DFT results

V_O + NH complex near the a-HfO2/a-In2O3 interface, in the amorphous HfO2, 1.0 Å away from interface 1 by r²SCAN (remark: one site in one model; the passivant doesn't stay bonded at the defect; the defect moves or rebonds away from this site; a nearby site is lower; a lower state of another sort isn't counted; includes a wider rearrangement of the stack; its depth differs with its charge; the same calculation in HSE06 missed its lab check) => thermodynamic transition level ε(+6/+5) relative to the valence band maximum of amorphous In2O3 0.20 eV, thermodynamic transition level ε(+5/0) relative to the valence band maximum of amorphous In2O3 0.89 eV